Task: estimate the r2SCAN+rVV10 result for the S12A7(211) surface (I-4) (remark: perhaps lowered by a distortion).
Answer: surface energy γ 1.20 J/m²

Q: What does HSE06, on the structure from r2SCAN+U, of the electrons alone, at long wavelengths give for Mg5VO6 (C2/m)?
A: The linear birefringence is 0.001 and the refractive index is 1.803.

Task: estimate the DFT-r2SCAN result for Fe9Co7 (Pm-3m).
Answer: crystal density 8.30 g/cm3, signed distance to the hull of all other phases (positive above) -5 meV per atom, cohesive energy 4.90 eV per atom and density of states at the Fermi energy 0.21 per eV per atom

Task: estimate the DFT-r2SCAN result for the (130) surface of Hf4GaN2 (Cmcm).
Answer: vacuum work function 3.75 eV

Q: What does Boltzmann equation in r2SCAN give for ordered MgTe0.75S0.25 (Pmm2)?
A: The coherence fraction κC/(κP + κC) at 300 K from r2SCAN BTE calculations is 0.74 %, the lattice thermal conductivity anisotropy ratio κ_max/κ_min at 300 K (BTE, r2SCAN) is 1.34, the minimum over directions of the lattice thermal conductivity κl at 300 K from r2SCAN Boltzmann transport is 7.62 W m-1 K-1, the mean relative phonon linewidth at 300 K (r2SCAN) is 0.9 % and the isotropic average of the lattice thermal conductivity tensor at 300 K (Boltzmann transport, r2SCAN meta-GGA) is 8.55 W m-1 K-1.

Q: What does r2SCAN+rVV10 give for the (100) face of padmaite (BiPdSe)?
A: The surface energy γ is 0.71 J/m².

Task: estimate the linear response in r2SCAN result for ThNbC2 (R-3m).
Answer: λ 0.82

Q: What does G0W0 from r2SCAN (with r2SCAN's spin-orbit coupling added) give for yttrium gallium garnet (Y3Ga5O12)?
A: The calculated minimum direct band gap (G0W0+SOC) is 6.03 eV and the calculated direct QP gap minus fundamental QP gap (G_0W_0, SOC included) is 0.00 eV.

Task: estimate the DFT-HSE06 result for SrCa4O5 (C2/m).
Answer: calculated band gap 5.16 eV

Q: What does DFT-r2SCAN give for ordered In0.75Ga0.25N (Cm)?
A: The calculated Kane energy EP of the lowest direct interband transition is 2.55 eV.

Q: What does DFT-HSE06 give for Cu2CdO4 (I41/a)?
A: The κph at 300 K along the most thermally conductive direction, from the BTE at the HSE06 level is 8.95 W m-1 K-1.

Q: What does DFT-r2SCAN give for TaNiPt2 (Pmmn)?
A: The crystal density is 18.06 g/cm3, the signed distance to the hull of all other phases (positive above) is -46 meV per atom, the cohesive energy is 6.69 eV per atom and the density of states at the Fermi energy is 0.47 per eV per atom.

Task: estimate the a model fitted to full electron-phonon transport (PBEsol, on bands fitted to HSE06's, with spin-orbit coupling) result for ZnBeTe2 (I-42d) (carriers: electrons).
Answer: highest direction-averaged electron power factor (PF), modelled by a fit to full matrix elements 13 μW/(cm K²)

Task: estimate the DFT-r2SCAN result for the GeAs4O12(011) surface (Pbcn).
Answer: surface energy γ 0.82 J/m²

Task: estimate the Meep, on r2SCAN+rVV10 with the gap of HSE06 result for BaB4S7 (Pmn21).
Answer: flat-lens zone efficiency η under 532 nm illumination 62.6 %

Task: estimate the r2SCAN+rVV10 result for calcite-type AlBO3 (R-3c).
Answer: maximum directional lattice thermal conductivity at 300 K from the Boltzmann transport equation with r2SCAN 48.37 W m-1 K-1 and gain in phonon thermal conductivity at 300 K on removing isotope scattering (r2SCAN with a dispersion correction) 1.49 %

Task: estimate the r2SCAN+rVV10 result for GeSbTe3 (R3m).
Answer: magnetic moment 0.00 μ_B/atom

Task: estimate the r2SCANh result for CaCdSi2P4 (I-4).
Answer: calculated minimum direct band gap 1.70 eV, calculated band gap with SOC 1.70 eV, crystal density 3.17 g/cm3 and signed distance to the hull of all other phases (positive above) 78 meV per atom

Task: estimate the r2SCAN with the coupling to phonons result for La3Au8Al3 (Immm).
Answer: γ (r2SCAN) 24.00 mJ/(mol K²)

Q: What does r2SCAN+rVV10 with independent particles and HSE06's gap, where absorption reaches 1 per μm give for LiTaTeO6 (R3) (remark: by direct transitions alone, 0.39 eV above the indirect gap)?
A: The threshold energy hν for an absorption coefficient of 1 per micron is 4.74 eV.

Task: estimate the DFT-HSE06 result for SnSi2Te6 (C2/c).
Answer: calculated band gap 1.17 eV

Task: estimate the DFT-HSE06 result for NdMoO4Br (P-1).
Answer: formation energy from the elements -2.48 eV per atom

Q: What does DFT-r2SCAN give for Sc5Si2Te2 (Cmcm)?
A: The maximum on-site magnetic moment is 0.34 Bohr magnetons, the saturation magnetization is 0.00 T, the abs(P(EF)) is 0.00 % and the energy of the lowest non-ferromagnetic order relative to the ferromagnetic state is -10 meV per magnetic atom.

Task: estimate the HSEsol result for ordered CaTe0.8Se0.2 (I-4m2).
Answer: total (electronic + ionic) dielectric constant 9.7